DFT results

| compound | symmetry | method | result |
|---|---|---|---|
| monoclinic Ta₁₀W | C2/m, No. 12 | DFT-r2SCAN | maximum ρλ over the transport axes 6.85 ×10⁻¹⁶ Ω m² |
| tetragonal Zr₅Ga₂Sn | I4/mcm, No. 140 | DFT-r2SCAN | maximum ρλ over the transport axes 29.6 ×10⁻¹⁶ Ω m²; current spin polarisation P 50 % |
| tetragonal CaIrAs | I4₁md, No. 109 | DFT-r2SCAN | maximum ρλ over the transport axes 43.2 ×10⁻¹⁶ Ω m² |
| monoclinic Ag₅BiSe₆ | C2/m, No. 12 | DFT-r2SCAN | maximum ρλ over the transport axes 59.5 ×10⁻¹⁶ Ω m² |
| tetragonal Ti₅MoNi₄ | P4/mmm, No. 123 | DFT-r2SCAN | maximum ρλ over the transport axes 20.4 ×10⁻¹⁶ Ω m² |
| NiAu2Sn4 | R-3m | DFT-r2SCAN | maximum ρλ over the transport axes 16.6 ×10⁻¹⁶ Ω m² |
| tetragonal CaPt₂In₇ | I4/mmm, No. 139 | DFT-r2SCAN | maximum ρλ over the transport axes 20.3 ×10⁻¹⁶ Ω m² |
| monoclinic Mg₃InGa₃ | C2/m, No. 12 | DFT-r2SCAN | maximum ρλ over the transport axes 24.4 ×10⁻¹⁶ Ω m² |
| monoclinic Sc₃Pd₂Ag₄ | C2/c, No. 15 | DFT-r2SCAN | maximum ρλ over the transport axes 30.2 ×10⁻¹⁶ Ω m² |
| orthorhombic MgIr | Cmmm, No. 65 | DFT-r2SCAN | maximum ρλ over the transport axes 24.4 ×10⁻¹⁶ Ω m² |
| orthorhombic CuMgSnS₄ | Imma, No. 74 | DFT-r2SCAN | maximum ρλ over the transport axes 29.9 ×10⁻¹⁶ Ω m² |
| monoclinic CaAg₃Au₂ | C2/m, No. 12 | DFT-r2SCAN | maximum ρλ over the transport axes 26.5 ×10⁻¹⁶ Ω m² |